[perturbation theory (r2SCAN)] monoclinic SbPO4 (P2_1/m): high-frequency dielectric constant ε∞ used in the AMSET calculation = 3.5
[perturbation theory (r2SCAN)] orthorhombic CsZnAuSe2 (Cmme): high-frequency dielectric constant ε∞ used in the AMSET calculation = 5.3
[perturbation theory (r2SCAN)] orthorhombic ThSe2 (Pnma): high-frequency dielectric constant ε∞ used in the AMSET calculation = 9.9
[perturbation theory (r2SCAN+U)] monoclinic PbCu2O2 (C2/c): high-frequency dielectric constant ε∞ used in the AMSET calculation = 7.0
[perturbation theory (r2SCAN)] pyrite-type CdSe2: high-frequency dielectric constant ε∞ used in the AMSET calculation = 8.8
[perturbation theory (r2SCAN)] hexagonal Y3CuGeSe7 (P6_3): high-frequency dielectric constant ε∞ used in the AMSET calculation = 8.5
[perturbation theory (r2SCAN)] monoclinic HgTeSe2 (C2/m): high-frequency dielectric constant ε∞ used in the AMSET calculation = 17.6
[perturbation theory (r2SCAN)] rhombohedral ZnAlPSe (R3m): high-frequency dielectric constant ε∞ used in the AMSET calculation = 6.8
[perturbation theory (r2SCAN)] tetragonal ordered ZnSn0.5Ge0.5As2 (I-4): high-frequency dielectric constant ε∞ used in the AMSET calculation = 13.8
[perturbation theory (r2SCAN)] Bi2In4S9 (P-3c1): high-frequency dielectric constant ε∞ used in the AMSET calculation = 9.1
[perturbation theory (r2SCAN)] tetragonal Cu2BeSnTe4 (I-4): high-frequency dielectric constant ε∞ used in the AMSET calculation = 13.4
[perturbation theory (r2SCAN)] monoclinic CdSbP (C2), temperature: 600, bands: hse06, carriers: electrons, doping: 19: high-frequency dielectric constant ε∞ used in the AMSET calculation = 15.7